First-principles data

intermetallic ZrRh2Sn (Fm-3m) (using the ZrCo2Sn cell parameters) was studied in DFT-PBEsol, where its average nearest-neighbour interatomic distance equals 2.686 angstrom and its ⟨d⟩ from the Rh site to its 8 NNs equals 2.686 angstrom. Fe2CoGe (F-43m) (+2% biaxial strain in the (110) plane, other dimensions held) was studied in DFT-PBEsol, where its average nearest-neighbour interatomic distance equals 2.454 angstrom, its minimum first-shell coordination distance d_min of Co equals 2.453 angstrom and its longest Co–neighbour distance in the first coordination sphere equals 2.490 angstrom.